Ga₅NiPdSr (#44), (0 1 0)-oriented surface, slab thickness = 17.8 Å by DFT-LDA → density of states within about 0.2 eV of the Fermi level 0.399 states/eV per atom
PbP₂O₆ (#14), neutral hydrogen interstitial, 72 atoms/cell by WC → net spin moment of the cell 1 μB, largest spin moment on one atom 0.103 μB
Ag₄Au₅Ge (#123), (1 0 1)-oriented surface, slab thickness = 11.4 Å by GGA-PBEsol → density of states within about 0.2 eV of the Fermi level 0.320 states/eV per atom
V₈NbHf₃ (#8), neutral hydrogen interstitial, 36-atom simulation cell, with respect to the elemental phases by r2SCAN+rVV10+SOC (remark: doubtful: it includes the strain energy of another functional's geometry) → defect formation energy -1.0 eV
CaF2 (Fm-3m), (311) surface, 11.5 Å film by r2SCAN+rVV10 → electron affinity 1.2 eV
Ni6ZnGa8 (R-3), neutral Ga vacancy (6-fold site), 30-atom cell by r²SCAN → mean outward shift of the defect site's first shell of neighbours -0.045 Å, largest shift of a host atom 0.065 Å
La3SnSb2 (Immm) by GGA-PBEsol → volume 34 Å³ per atom
Pd₆Pt₃AlLi₂ (#12) by PET-OMAD-S (machine-learned potential) → shear modulus (Hill average) 67.61 GPa, Young's modulus (Hill average) 179.8 GPa, highest zone-centre vibration of the computed cell 373.4 cm⁻¹, energy of mixing from LiPtPd2 and AlPtPd2 in the P4/mmm structure 0.033 meV/atom, Poisson's ratio (Hill average) 0.330, longitudinal speed of sound in a polycrystal 4.619 km/s